Calculated properties

DLPNO-CCSD(T)/CBS//B3LYP-D4 plus ωB97M-V/SMD solvation predicts that the aqueous cleavage of the Ga-As bond of Ga(OH)2(H2O)-AsH2 (a cluster model of GaAs) by OH⁻ (no further explicit waters, etchant at 1 mol/L, hydrolysis) (remark: this method missed its lab check; the metal has fewer neighbors than in many solids, so may react far more easily than its film; the metal may hold too few waters; with so few waters the barrier may be far off; ωB97M-V's barriers on metals are below measured ones) has a log10 of the Eyring rate per bond in s⁻¹ (25 °C, 1 mol/L of etchant) of -4.7.
B3LYP-D4/C-PCM predicts that the transition state in the aqueous oxidation of the Si-Ge bond of SiH3-GeH3 (a cluster model of SiGe) by H2O2 with HCl (3 further explicit waters, etchant at 1 mol/L, its parts already together, one-step oxidation; at this point: Si-O forms, Ge-O forms, Si-Ge breaks, O-O breaks and 2 H transfers) has a Si-Ge distance (bond to the leaving group) of 2.467 Å, a magnitude of the imaginary frequency of 451 cm-1, a Si-O distance (forming bond) of 1.914 Å and an angle between the forming bond and the bond to the leaving group of 76 degrees.
r²SCAN+rVV10 predicts that a free-standing (111) film of 5 cation layers cut from non-polar orthorhombic (Pbcn) HfO2 (indexed on a 4.9 × 5.7 × 5.2 Å cell, with 2 × (O replaced by NH) on each face per 48 Å² cell) (remark: not checked against measurements; the bare film is only metastable; it may have no barrier to the lower form; sensitive to the arrangement of H; only metastable) has a change in ionisation energy from the bare film (from the bulk band edge, mean of both faces) of -0.94 eV.
LAK on r²SCAN geometries predicts that a Zn atom (neighbours O at 1.89, 1.93 and 1.98 Å; H at 1.74 Å; nearest metal Ga at 2.93 Å; 1.74 Å from the defect) at an O vacancy holding one H (charge 0; as H on metal; the missing O was bonded to 2 Ga and 1 Zn; nearest metals Ga at 1.8 Å, Zn at 2.0 Å, Ga at 2.2 Å, Ga at 2.6 Å and Ga at 2.8 Å) in amorphous Ga-Zn oxide (Ga:Zn = 5:1) (remark: a learned potential made the glass; it may ionize in a larger cell; this form is never the stable one in HSE06) has a net s spin on the atom (in its PAW sphere) of 0.010 electrons, a net p spin on the atom (in its PAW sphere) of 0.016 electrons and a net d spin on the atom (in its PAW sphere) of 0.006 electrons.
r²SCAN molecular dynamics gives one impact of a neutral 25 eV Ar atom on bare a-InGaZnO$_{4}$ surface (normal incidence, impact line 0.86 Å from an O atom 2.0 Å below the top and 1.02 Å from a Zn atom 2.0 Å below the top, slab at 0 K) (remark: one trajectory, not a mean; a learned potential made the glass) a greatest depth of the Ar (below the host's highest atom, negative above it) of 1.12 Å, a closest approach of the projectile to any Ga atom of 2.60 Å, a closest approach of the projectile to any In atom of 3.22 Å, a closest approach of the projectile to any O atom of 1.73 Å, a closest approach of the projectile to any Zn atom of 1.55 Å and a greatest recoil energy of any of the slab's O atoms of 4.19 eV.
HSE06 predicts that C on N's site next to C on N's site in h-BN (P63/mmc) (at the measured lattice, charge -1, spin 1/2, about C2v symmetry, nucleus: N with 3 B at 1.41 to 1.45 Å, 2.58 Å from the atom with the most spin) has an isotropic ¹⁴N hyperfine coupling a of -1.14 MHz, an axial ¹⁴N hyperfine coupling b (A∥ = a + 2b) of -0.29 MHz, a quadrupole coupling eQVzz/h of ¹⁴N of 0.29 MHz, a field-gradient asymmetry η of 0.49, a net spin on the atom (in its Voronoi cell) of -0.004 electrons and a net p spin on the atom (in its PAW sphere) of -0.004 electrons.
PBEsol with a finer k-mesh on r²SCAN+rVV10 geometries gives a wurtzite Al$_{0.67}$Sc$_{0.33}$N(0001) film sandwiched between two Mo(110) electrodes under short-circuit boundary conditions (8 cation planes thick, ordered alloy with zigzag chains of the rarer cation, bcc Mo strained to fit the film, abrupt single-domain model, with W in place of the metal of the electrode's first plane at its top interface, polarized away from the top interface) (remark: the same calculation in HSE06 missed its lab check) an electron barrier (interface that the polarization points away from) of 0.77 eV, an electron barrier (interface that the polarization points toward) of 1.16 eV, a hole barrier (interface that the polarization points away from) of 2.08 eV and a hole barrier (interface that the polarization points toward) of 1.69 eV.
HSE06 gives O-deficient site (V_O) with added F close to the a-SiO$_{2}$/a-InGaZnO$_{4}$ interface (z = 3.3 Å into amorphous InGaZnO$_{4}$, with z = 0 at interface 1) (remark: one site in one model; includes a wider rearrangement of the stack; a lower structure may be missing; not checked against measurements) a binding energy (positive if bound) relative to interstitial F 5.1 Å into the amorphous InGaZnO4 (Fermi level at the VBM of amorphous InGaZnO4) of 1.45 eV and a binding energy (positive if bound) relative to interstitial F 5.1 Å into the amorphous InGaZnO4 (Fermi level at mid-gap of amorphous InGaZnO4) of 1.45 eV.
HSE06 gives free-standing 2H-MoSe$_{2}$ monolayer with Cl replacing one Se atom and a neighbouring Se atom missing from the same plane (remark: such sites, shapes and spins missed their lab check) a distance from the Cl atom to its nearest neighbour, Mo (charge -1) of 2.46 Å and a Bader charge of the Cl atom (charge -1) of -0.58 e.
r²SCAN predicts that vacancy-compensated Ag-doped Pca2₁ HfO$_{2}$, Ag on 6.25% of cation sites and vacancies on 4.69% of O sites (zero stress, one Hf$_{30}$Ag$_{2}$O$_{61}$ SQS supercell, coherent switching, oxygen moving across the cation planes, Pbcm pathway) (remark: the same calculation in r2SCAN+rVV10 missed its lab check; real films switch at far lower fields) has an intrinsic coercive field from the path's steepest slope (forward) of 25.8 MV/cm and an intrinsic coercive field from the path's steepest slope (backward) of 18.2 MV/cm.
r²SCAN on r²SCAN+rVV10 geometries predicts that reacted SiMeCl3 (split into CH3Cl2Si (on Si and Ti) and Cl (on Ti)) on TiSi$_{2}$(001) (Strukturbericht C54, clean surface) (adsorbed at a surface density of 0.64 × 10¹⁴ per cm²) (remark: the thin slab distorts; the surface is metastable, as it has a lower form; other products may be lower) has a work function with the adsorbate of 3.80 eV.
r²SCAN gives $\mathrm{Hf_{La}}$ in hexagonal lanthanum sesquioxide (defect charge +1, O site with CN = 4, host d(O–La) = 2.37–2.45 Å) (remark: such values missed their lab check) an initial-state O 1s binding-energy shift from the perfect crystal (one atom 1.6 Å from the defect's centre) of -0.19 eV, an initial-state O 1s binding-energy shift from the perfect crystal (mean over 3 atoms 2.2 Å from the defect's centre) of 0.26 eV, an initial-state O 1s binding-energy shift from the perfect crystal (mean over 3 atoms 3.8 Å from the defect's centre, the lower in value of 2 sorts there) of -0.06 eV and an initial-state O 1s binding-energy shift from the perfect crystal (mean over 3 atoms 3.8 Å from the defect's centre, the higher in value of 2 sorts there) of 0.37 eV.
r²SCAN+rVV10 predicts that the band of the C-H stretch of CH3 bonded to N (the highest in wavenumber of 5 such; one mode per cell) at the reacting site after the step Hf(NMe2)4 → Hf(NMe2)3* + NMe2* on bare Ru(0001) surface (cell area 1.0 nm²) (remark: not checked against measurements; the product may have lower forms) has an infrared intensity (per cell, field normal to the surface) of 1.3 km/mol.
HSE06 ΔSCF on HSE06+D3(BJ) geometries gives an S atom (bonded to 3 W at 2.37 Å; 3.2 Å from the defect's centre; 1.4 Å into the monolayer WS2 from the other interface) at an S vacancy (charge 0; 1.5 Å into the monolayer WS2 from the interface) in a stack of a-HfO$_{2}$ on monolayer WS$_{2}$ (remark: atoms' shifts narrowly missed their lab check; one small model of the interface) a core-level S 2p binding-energy shift (relative to the mean line inside the monolayer WS2 without the defect) of -0.13 eV.
PW6B95-D3(BJ)//ωB97X-D3(BJ) predicts that the ligand-exchange pathway from WO$_{2}$Cl$_{2}$ + SiF$_{4}$ to WO$_{2}$ClF + SiClF$_{3}$ in the gas phase (remark: not checked against measurements) has a reaction enthalpy at 298 K of 55.1 kJ/mol.
r²SCAN+rVV10 predicts that the etch step SOCl2(g) → Cl (on 1 Si) + SOCl (on 1 Ge) (SOCl2 breaking its S-Cl bond) on bare (100) surface of Si$_{0.5}$Ge$_{0.5}$, p(2×2) reconstructed with tilted dimers (1.22 nm² surface cell) (remark: one random arrangement of the alloy) has a zero-point correction to the adsorption energy before reaction of 0.02 eV and a zero-point correction to the reaction energy (from the separated reactants to the product) of 0.02 eV.